* porous low-k organosilicate glass (SiCOH) with two methyl groups per three Si atoms (simulated as Si27C18O45H54), one Ne atom, at one cell's bottleneck, centred 2.89 Å from the nearest atom of the undisturbed glass, closest contact Ne to H 2.91 Å: rev-vdW-DF2 on r2SCAN+rVV10 geometries (remark: not checked against measurements; the glass is a bond-switching model; a lower path may be missing; the top is approximate, as no saddle converged) percolation barrier for permeation through the glass, measured from the free gas -0.05 eV, activation energy for diffusion, from the most stable site to the top of the easiest path through the glass 0.03 eV
* orthorhombic ScRuSi: LAK (remark: not checked against measurements) Sharvin conductance per unit area through the (111) plane 0.601 ×10¹⁵ S/m², orientation-averaged ballistic conductance per unit area 0.549 ×10¹⁵ S/m²
* acid attack by aqueous H3O⁺ on the silicon nitride model cluster Si(NH2)3-NHSi(OH)3 with hydrolysis of its Si–N bond, 3 further explicit waters, etchant at 1 mol/L, associative path: LC-ωPBE-D3(BJ)/SMD//B3LYP-D4 (remark: this method missed its lab check; the change with temperature is unreliable; probably overstates the barrier, as another protonated group would leave first; ωB97M-V's Si-N barriers are far below those from measured etch rates) log10 of the Eyring rate constant per bond (s⁻¹) at 80 °C and 1 M etchant 3.4, log10 of the Eyring rate constant per bond (s⁻¹) at 160 °C and 1 M etchant 5.0
* gas-phase protolysis Rh(cod)Cp + HCl → Rh(cod)Cl + CpH, cod: 1,5-cyclooctadiene: ωB97X-D3(BJ) ΔS‡ (298 K, 1 bar, singlet path, vs. separated reactants) -148.7 J/(mol K), ΔZPE‡ (singlet, relative to separated reactants) 4.3 kJ/mol
* gaseous SiH2(NCO)⁺, singlet, cation of: dihydrido(isocyanato)silicon: ωB97X-D3(BJ) ZPE correction 0.822 eV, maximum harmonic wavenumber ν̃_max 2439 cm-1
* ruthenium [P63/mmc], suspended (0001)-oriented film, 1.71 nm in thickness,, 8 atomic layers, with 7.9 F atoms/nm² adsorbed in an ordered layer on the top face, 300 K, current along [11-20], by projection on atomic spheres: r2SCAN proportion of the total ballistic conductance G_bal in the fluorine adlayer 0.8 %, relative contribution of atomic layer 1 from the top to the ballistic conductance 15.4 %, relative contribution of atomic layer 2 from the top to the ballistic conductance 9.3 %, relative contribution of atomic layer 3 from the top to the ballistic conductance 10.6 %, relative contribution of atomic layer 4 from the top to the ballistic conductance 12.2 %, relative contribution of atomic layer 5 from the top to the ballistic conductance 11.6 %
* isolated neutral F–W atom pair, lowest electronic state found: scalar-relativistic r2SCAN highest occupied one-electron energy level at an internuclear separation of 1.1 Å -3.85 eV, highest occupied one-electron energy level at an internuclear separation of 1.2 Å -3.71 eV, highest occupied one-electron energy level at an internuclear separation of 1.3 Å -3.71 eV, highest occupied one-electron energy level at an internuclear separation of 1.4 Å -3.80 eV, highest occupied one-electron energy level at an internuclear separation of 1.5 Å -4.19 eV, highest occupied one-electron energy level at an internuclear separation of 1.6 Å -3.78 eV
* zirconia [P42/nmc], substitutional Ag impurity at the Zr site (AgZr), with the pure elements as reservoirs: r2SCAN with HSE06 band edges (remark: not checked against measurements) energy of defect formation with the Fermi level at the gap centre 10.89 eV, stable charge state q at midgap E_F -3 e